According to r2SCAN with HSE06 band edges, interstitial Sb in LaSbO4 (P21/c) (remark: further charges may be stable) has a transition level above valence band (+5/+3) of 1.79 eV, a transition level below conduction band (+5/+3) of 3.17 eV, a transition level above valence band (+3/+2) of 3.63 eV, a transition level below conduction band (+3/+2) of 1.33 eV, a transition level above valence band (+2/+1) of 3.66 eV and a transition level below conduction band (+2/+1) of 1.30 eV.
At the DD-RSH-CAM level, S vacancy in Cu2B2SeS3 (C2) (site 4c at 0.25 0.77 0.31) (remark: further charges may be stable) shows a transition level above valence band (+2/0) of 0.97 eV, a transition level below conduction band (+2/0) of 1.92 eV, a transition level above valence band (0/-1) of 1.64 eV, a transition level below conduction band (0/-1) of 1.25 eV, a transition level above valence band (-1/-2) of 2.42 eV and a transition level below conduction band (-1/-2) of 0.47 eV.
At the r2SCAN level, the (110) surface of Ca2Rh3O8 (C2/m) (ending in O over O and Ca) shows a moment within spheres of topmost atoms (Rh) of 0.39 μB.
At the HSE06 level, a random solid solution of ScNbₓTa₁₋ₓO₄ (x = 0.35) (P2/c) shows a gaps to the conduction edge at other points (near k = (0.49, 0.31, 0.03)) of 5.68 eV.
According to r2SCAN, NiAs-type chromium antimonide(10-11) surface (outermost layer a half-occupied layer of Cr, subsurface Sb) has an outer atoms move out from slab middle (Cr) of -0.26 Å.
According to r2SCAN, a vacancy–vacancy defect pair (V_Si–V_Si) in diamond cubic silicon has a binding energy (positive if they attract) (v_Si(0) + v_Si(+1) → v_Si–v_Si(+1)) of 2.19 eV, a binding energy (positive if they attract) (v_Si(0) + v_Si(0) → v_Si–v_Si(0)) of 2.20 eV, a binding energy (positive if they attract) (v_Si(-1) + v_Si(0) → v_Si–v_Si(-1)) of 2.17 eV and a binding energy (positive if they attract) (v_Si(-1) + v_Si(-1) → v_Si–v_Si(-2)) of 1.83 eV.
According to HSE06, interstitial P in anatase TiO2 (I41/amd) has a transition level above valence band (+5/+4) of 3.56 eV and a transition level below conduction band (+5/+4) of 0.11 eV.
According to r2SCAN+rVV10, the (110) surface of yttrium bismuth selenide Y₅Bi₄Se (I4/m) (outermost layer YBi, subsurface Bi) has a surface energy of 1.0 J/m2.